| compound | space group | system | theory | remark | quadrupole coupling eQVzz/h of ¹⁷O [MHz] | field-gradient asymmetry η |
|---|---|---|---|---|---|---|
| quartz (silica) | P3221 | Si-site Al neighboring the F interstitial, charge +1, spin 1/2, about C1 symmetry, nucleus: O with 1 Si at 1.66 Å and 1 Al at 1.74 Å, with the most spin | HSE06 hybrid DFT | a lower, rearranged state exists; HSE06, which gave the structure, may spread the hole too far; the sign means little, as η is near 1 | -8.26 | 0.95 |